clean (110) surface of GaSb, neutral Si atom on Ga's site, 1.58 nm² surface cell by rev-vdW-DF2//r²SCAN+rVV10 (remark: r2SCAN+rVV10 missed its lab check) -> segregation energy from the 6th layer to the outermost layer, negative when segregation is favoured -0.35 eV, E(layer 2) − E(layer 6) -0.12 eV, total-energy difference E_3rd layer − E_6th layer -0.10 eV, E_seg(6→4), negative = favourable 0.03 eV
clean AlAs(110), neutral B atom on Al's site, 1.36 nm² cell by ωB97M-V//r²SCAN+rVV10 (remark: r2SCAN+rVV10 missed its lab check) -> segregation energy from the 6th layer to the outermost layer, negative when segregation is favoured -0.32 eV, E(layer 2) − E(layer 6) -0.06 eV, total-energy difference E_3rd layer − E_6th layer -0.04 eV, E_seg(6→4), negative = favourable -0.03 eV